Computed values

r²SCAN gives ScPdGa2 (Cmcm) a width of the hyperbolic region of 0.00 eV and an interband ε$_2$ averaged over 800–2500 nm of 29.

r2SCAN+rVV10 gives BiGaIn (P2$_1$/m) a mass density of 8.41 g/cm³.

r2SCAN+U predicts that TiMnBa$_2$O$_6$ (Fm-3m) has an O 2p electron count per atom (filled states) of 5.1 and a mean energy of the filled oxygen 2p states measured from the valence band edge of -2.05 eV.

r²SCAN gives Pd$_8$Mg$_2$Se (Immm) a reflectivity at 450 nm of 52 %, a reflectivity at 550 nm of 57 %, a reflectivity at 633 nm of 56 % and a reflectivity at 650 nm of 57 %.

r²SCAN gives Nb$_3$Ti$_3$Ge$_2$Si (P-62m) a L* value of 82, an a* (CIELAB colour) of -2, a CIELAB yellow-blue coordinate b* of 18 and a CIELAB chroma C* of 18.

r²SCAN gives PdRh$_2$La$_4$ (I-42d) a L* value of 77, an a* (CIELAB colour) of -1, a CIELAB yellow-blue coordinate b* of 2 and a CIELAB chroma C* of 2.

r²SCAN predicts that La6Co13Sb (I4/mcm) has a net spin magnetic moment including spin–orbit interaction of 20.41 μB per formula unit.

r²SCAN predicts that Sc$_{11}$Sb$_3$O$_{24}$ (P1) has an elastic stiffness constant C$_{24}$ of -2.8 GPa, an elastic stiffness constant C$_{25}$ of -6.0 GPa, an elastic stiffness constant C$_{26}$ of 10.2 GPa, an elastic stiffness constant C$_{34}$ of -4.6 GPa, an elastic stiffness constant C$_{35}$ of 17.8 GPa and an elastic stiffness constant C$_{36}$ of -11.9 GPa.